formula, system, theory, "interatomic distance d_H–Y from the defect H, averaged over 4 adjacent Y atoms [Å]"
cubic Y₂O₃, "Hᵢ-Zr_Y complex, charge state 0, C1 symmetry", PBEsol at r²SCAN's lattice, 2.316